Calculated properties

Crystal	Symmetry	System	Theory	Theoretical band-gap energy [eV]
ScLiS₂	R3̄m	uniaxial strain ε = +2.25% along [11̄00]	PBE0	3.16
PdRbCsC₂	P3m1	-	PBE	1.65